Calculated properties

r2SCAN+U gives the sodium lithium plutonium chloride NaLi$_{2}$PuCl$_{8}$ (space group P$\bar{1}$) an other spins edge below the valence band top of 0.03 eV and an other spins edge above the conduction band bottom of 0.90 eV.